Calculated properties

Au-Cu-Ga compound Au4CuGa (Cmmm, #65), (010) surface, 21.7 Å film by PBEsol (remark: doubtful) → density of states within about 0.2 eV of the Fermi level 0.262 states/eV per atom